formula	symmetry	system	theory	remark	D(E) averaged from about 0.4 eV below to about 0.4 eV above E$_{F}$ [states/eV per atom]
fluorite-type NbH$_{2}$	-	neutral hydrogen-site vacancy, 24-atom cell	GGA-PBEsol	-	0.355
K1 P1 Pb1	Imma	-	LDA	doubtful	0.272